crystal  space group  system  method  remark  result
amorphous gallium zinc oxide with an atomic Ga:Zn ratio of 1:5  -  metal atom (of those within 4 Å) whose 1s level changes most at an O vacancy (charge +2)  LAK on r²SCAN geometries  such values missed their lab check; a learned potential made the glass; some sites include a lasting rearrangement of the glass  size of the quadrupole coupling C_Q of ⁶⁷Zn (mean over 7 sites where that is Zn) 49.9 MHz; size of the quadrupole coupling C_Q of ⁶⁷Zn (lowest of 7 sites where that is Zn) 29.2 MHz; size of the quadrupole coupling C_Q of ⁶⁷Zn (highest of 7 sites where that is Zn) 58.1 MHz; scatter (1σ) of the size of the quadrupole coupling C_Q of ⁶⁷Zn (over 7 sites where that is Zn) 9.5 MHz
interstitial C at the Si-terminated NiSi<sub>2</sub>(111)/Ta-terminated WC-type TaN(0001) coincidence interface  -  A = 0.88 nm² per solute, coincidence lattice of 7:12 surface meshes, azimuthal rotation 10.9°, TaN strained by -1% and -1%  RPBE  the same calculation in r2SCAN missed its lab check; an idealized interface, with no sites tried inside the TaN; the conductor would break within itself first  Rice-Wang change in the work of separation per solute atom (negative if embrittling) (solute on the TaN fracture surface) -1.00 eV
isolated neutral Ar–Zr atom pair  -  lowest-energy state found, with respect to the isolated atoms  scalar-relativistic PBE0  not checked against measurements  interaction energy (0.25 Å apart) 7840.6 eV; interaction energy (0.3 Å apart) 5151.2 eV; interaction energy (0.35 Å apart) 3592.5 eV; interaction energy (0.4 Å apart) 2543.8 eV; interaction energy (0.45 Å apart) 1807.3 eV; interaction energy (0.5 Å apart) 1322.2 eV
AlRu  Pm-3m  unsupported (100) film with a thickness of 0.75 nm, made, ordered array of 5.6 oxygen adatoms per nm² on the upper face of 5 atomic layers ending in aluminum on both sides  r2SCAN meta-GGA  -  relaxed interlayer spacing (layers 1 and 2 from the top) 1.403 Å; relaxed interlayer spacing (layers 2 and 3 from the top) 1.488 Å; relaxed interlayer spacing (layers 3 and 4 from the top) 1.542 Å